Simulation summary

PBEsol ΔSCF on r²SCAN+rVV10 geometries predicts that a surface Ge atom (bonded to 3 Ge, and to Si of the adsorbate; 0.5 Å below the adsorbate-free surface's top heavy atom; one of 2 alike) beside the adsorbed product of the step Si2Cl6 → SiCl3* + SiCl3* (SiCl3 = trichlorosilyl) on bare (100)-oriented germanium surface with asymmetric dimers in a primitive (2×2) pattern (surface coverage 0.78 nm⁻²) (remark: its lab check passed, but had no case like this; a 3p hole stands in for the 3d one; the product may have lower forms) has a Ge 3d5/2 BE (vs. E_vac of the adsorbate-free surface, one-point calibration to experiment) of 33.87 eV and a Ge 3d5/2 binding energy shift relative to the substrate peak of 0.05 eV.